| formula | space group | system | theory | result |
|---|---|---|---|---|
| rhombohedral Li2MgZnN2 | R3m | +3% shear strain between [11-20] and [1-100] | DFT-r2SCAN | lowest Γ-point phonon frequency excluding acoustic modes (imaginary reported as negative) 199.3 cm^-1; relative permittivity ε_r (electronic contribution, averaged over directions) 5.320; long-wavelength refractive index n_∞ averaged over polarisation directions 2.307 |
| NiAs-type IrSn | - | at 6 GPa | DFT-PBEsol | lowest Γ-point phonon frequency excluding acoustic modes (imaginary reported as negative) 114.3 cm^-1 |